Simulation summary

When 2H-MoSe2 (P63/mmc) with Ta on 12.5% of the Mo sites (2.0×10²¹ cm⁻³) (bulk layered crystal, periodic array of neutral dopants, at the undoped r2SCAN+rVV10 lattice, no spin-orbit coupling) is calculated with r2SCAN on r2SCAN+rVV10 geometries (remark: not checked against measurements), the valence-band shift ΔE$_{v}$ relative to the undoped crystal, aligned at the host cores is 0.179 eV, the VBM spectral weight is 91 %, the Ta character of the VBM is 8.6 %, the doping-induced conduction band edge shift (aligned at the host cores) is 0.098 eV, the CBM spectral weight is 92 % and the Ta share of the CB edge is 1.7 %.
When Sn-doped InGaZnO$_{4}$ (R3m, 11.1% of In sites substituted, 1.4×10²¹ cm⁻³) (layered Ga/Zn ordering, periodically repeated neutral impurities, r2SCAN lattice of the pure host crystal, spin-orbit coupling not included) is calculated with HSE06 on r2SCAN geometries (remark: not checked against measurements), the valence-band shift ΔE$_{v}$ relative to the undoped crystal, aligned at the host cores is 0.007 eV, the VBM spectral weight is 100 %, the Sn character of the VBM is 0.0 %, the doping-induced conduction band edge shift (aligned at the host cores) is -0.264 eV, the CBM spectral weight is 98 % and the Sn share of the CB edge is 4.5 %.
We ran DFT (r2SCAN) on crystalline silicon (Fd-3m) doped to 1.5×10²¹ cm⁻³ with substitutional tellurium (3.12 atomic percent) (periodically doped with neutral impurities, r2SCAN cell parameters from before doping, excluding SOC) (remark: not checked against measurements) and found that its valence-band shift ΔE$_{v}$ relative to the undoped crystal, aligned at the host cores is -0.181 eV, its VBM spectral weight is 95 %, its Te character of the VBM is 5.7 %, its doping-induced conduction band edge shift (aligned at the host cores) is -0.311 eV, its CBM spectral weight is 75 % and its Te share of the CB edge is 13 %.
We ran TASK on r2SCAN geometries on silicon (space group Fd-3m) substitutionally doped with boron to 9.2×10²⁰ atoms/cm³ (1.85 atomic percent) (periodically doped with neutral impurities, r2SCAN cell parameters from before doping, excluding SOC) (remark: not checked against measurements) and found that its valence-band shift ΔE$_{v}$ relative to the undoped crystal, aligned at the host cores is 0.104 eV, its VBM spectral weight is 99 %, its B character of the VBM is 2.6 %, its doping-induced conduction band edge shift (aligned at the host cores) is 0.084 eV, its CBM spectral weight is 99 % and its B share of the CB edge is 0.7 %.
We ran LAK on r2SCAN geometries on germanium (space group Fd-3m) substitutionally doped with aluminum to 3.4×10²⁰ atoms/cm³ (0.781 atomic percent) (neutral dopants on a regular lattice, r2SCAN cell of the dopant-free crystal, SOC off, L valley used for the CBM) (remark: not checked against measurements) and found that its valence-band shift ΔE$_{v}$ relative to the undoped crystal, aligned at the host cores is 0.046 eV, its VBM spectral weight is 98 %, its Al character of the VBM is 0.9 %, its doping-induced conduction band edge shift (aligned at the host cores) is 0.029 eV, its CBM spectral weight is 98 % and its Al share of the CB edge is 0.1 %.
We ran TASK on r2SCAN geometries on the P6₃mc phase of ZnO with 1.39% of its zinc atoms replaced by hafnium (5.9×10²⁰ cm⁻³) (periodically doped with neutral impurities, r2SCAN cell parameters from before doping, excluding SOC) (remark: not checked against measurements) and found that its valence-band shift ΔE$_{v}$ relative to the undoped crystal, aligned at the host cores is -0.006 eV, its VBM spectral weight is 92 %, its Hf character of the VBM is 0.0 %, its doping-induced conduction band edge shift (aligned at the host cores) is -0.076 eV, its CBM spectral weight is 99 % and its Hf share of the CB edge is 0.8 %.
When InP (F-43m) with Mg on 3.7% of the In sites (7.3×10²⁰ cm⁻³) (periodic array of neutral dopants, at the undoped r2SCAN+rVV10 lattice, no spin-orbit coupling) is calculated with LAK on r2SCAN geometries (remark: not checked against measurements), the valence-band shift ΔE$_{v}$ relative to the undoped crystal, aligned at the host cores is 0.041 eV, the VBM spectral weight is 98 %, the Mg character of the VBM is 0.3 %, the doping-induced conduction band edge shift (aligned at the host cores) is 0.080 eV, the CBM spectral weight is 97 % and the Mg share of the CB edge is 0.1 %.
When the P63mc phase of ZnO incorporating 2.6×10²¹ Cd atoms per cm³ in place of 6.25% of its Zn atoms (periodically doped with neutral impurities, r2SCAN cell parameters from before doping, excluding SOC) is calculated with TASK on r2SCAN geometries (remark: not checked against measurements), the valence-band shift ΔE$_{v}$ relative to the undoped crystal, aligned at the host cores is 0.057 eV, the VBM spectral weight is 94 %, the Cd character of the VBM is 2.2 %, the doping-induced conduction band edge shift (aligned at the host cores) is -0.086 eV, the CBM spectral weight is 99 % and the Cd share of the CB edge is 7.5 %.
When Si-site-doped SiGe (F-43m) with 7.3×10²⁰ P atoms per cm³ (3.12% of that sublattice) (ordered alloy, neutral dopants in a periodic supercell, undoped r2SCAN lattice parameters, without SOC) is calculated with LAK on r2SCAN geometries (remark: not checked against measurements), the valence-band shift ΔE$_{v}$ relative to the undoped crystal, aligned at the host cores is -0.057 eV, the VBM spectral weight is 99 %, the P character of the VBM is 1.4 %, the doping-induced conduction band edge shift (aligned at the host cores) is -0.065 eV, the CBM spectral weight is 95 % and the P share of the CB edge is 5.3 %.
When β-Ga$_{2}$O$_{3}$ (C2/m) with 4.17% La occupancy of the Ga sublattice (N_La = 1.6×10²¹ cm⁻³) (periodic supercell, dopant charge state q = 0, site next to 6 O, undoped r2SCAN cell parameters, site point group m, SOC not included) is calculated with HSE06 on r2SCAN geometries (remark: not checked against measurements), the valence-band shift ΔE$_{v}$ relative to the undoped crystal, aligned at the host cores is -0.004 eV, the VBM spectral weight is 80 %, the La character of the VBM is 0.7 %, the doping-induced conduction band edge shift (aligned at the host cores) is 0.165 eV, the CBM spectral weight is 91 % and the La share of the CB edge is 0.4 %.
We ran HSE06 on r2SCAN geometries on Si3Ge (P-4m2) with Te on 6.25% of the Ge sites (7.5×10²⁰ cm⁻³) (ordered alloy, periodic array of neutral dopants, at the undoped r2SCAN lattice, no spin-orbit coupling) (remark: not checked against measurements) and found that its valence-band shift ΔE$_{v}$ relative to the undoped crystal, aligned at the host cores is -0.086 eV, its VBM spectral weight is 98 %, its Te character of the VBM is 2.6 %, its doping-induced conduction band edge shift (aligned at the host cores) is -0.416 eV, its CBM spectral weight is 79 % and its Te share of the CB edge is 8.9 %.
We ran HSE06 on r2SCAN geometries on F-43m 3C-SiC with 1.56% Te occupancy of the Si site (7.6×10²⁰ cm⁻³) (periodically doped with neutral impurities, r2SCAN cell parameters from before doping, excluding SOC) (remark: not checked against measurements) and found that its valence-band shift ΔE$_{v}$ relative to the undoped crystal, aligned at the host cores is -0.046 eV, its VBM spectral weight is 98 %, its Te character of the VBM is 0.3 %, its doping-induced conduction band edge shift (aligned at the host cores) is -0.165 eV, its CBM spectral weight is 98 % and its Te share of the CB edge is 7.8 %.